{"compound": "B transport along the Σ9 (221) symmetric [11̄0]-tilt grain boundary in face-centered cubic Rh", "method": "GGA-PBEsol", "remark": "the same calculation in r2SCAN missed its lab check", "relative energy of substitutional B, referenced to the most stable B state there [eV]": 1.23, "ΔE(B_i) relative to the most stable B state there [eV]": 0.00}